Formula	System	Theory	Remark	Defect level (+2/+1) above EV of a-Al2O3 [eV]
V_O with added H near the a-Al2O3/a-SiO2 interface	depth in a-Al2O3 = 1.2 Å, relative to interface 1	hybrid DFT (HSE06)	one site in one model; a metastable level; the glass itself may hold the carrier; the passivant doesn't stay bonded at the defect; its depth differs with its charge; this method missed its lab check	0.75